Simulation summary

amorphous Ga-Zn-O with Ga:Zn = 5:1, O atom (neighbours Ga at 1.86 Å (which has 4 O), Ga at 1.92 Å (5 O), Zn at 2.09 Å (5 O), Ga at 2.20 Å (6 O)), pristine structure from quench run 3, 1 eV line broadening, absolute energy scale set by the measured peak of ZnO by r2SCAN with a full core hole (remark: such values missed their lab check; a learned potential made the glass) => O K-edge absorption threshold (taken at a cross-section of 0.25 Mb) 532.70 eV, normalized first moment of the O K-edge XAS spectrum over 528–548 eV 538.96 eV, photon energy of the 1st of 4 absorption maxima at the oxygen K edge 534.8 eV, absorption peak position E_peak at the O K edge (peak 2 of 4) 538.5 eV, O K-edge absorption peak energy (3rd of 4 peaks) 539.9 eV, location of the 4th of 4 maxima in the O K-edge absorption cross-section 545.6 eV
α-cristobalite SiO2(101) with 4.9 single silanols per nm², reaction O-SiH2(NHtBu)* + MeOH → O-SiH2(OMe)* + tBuNH2 (co-reactant's ligand exchange; following O-H* + SiH2(NHtBu)2 → O-SiH2(NHtBu)* + tBuNH2; the grafted Si is bonded to one O of the surface), 1.63 nm² cell by rev-vdW-DF2//r2SCAN+rVV10 (remark: r2SCAN+rVV10 missed its lab check on barriers; a higher saddle may lie on the way; the saddle covers only part of the step) => barrier height ΔE‡ referenced to the adsorbed reactant state 0.59 eV, TS energy relative to isolated reactants -0.22 eV, overall barrier height including desorption, max(Ej − Ei) over all states i and later states j 0.70 eV